First-principles data

We ran r2SCAN ΔSCF on r2SCAN+rVV10 geometries on a C atom (in C7H20NSi, which has no bond to the surface; bonded to 3 H and Si; C-Si 1.85 Å; one of 2 alike) of reacted SiMe3(NEt2) (turned into C7H20NSi (with H from the slab, with no bond to the surface)) on Ru(0001), with a full layer of H in fcc hollows (coverage 0.99 per nm²) (remark: its lab check passed, but had no case like this; other products may be lower; the hole is probably overscreened in this small cell; a charge-transfer final state, so the main line may lie higher) and found that its C 1s core-electron binding energy (CEBE) from EF on a scale anchored to one measured line is 285.53 eV.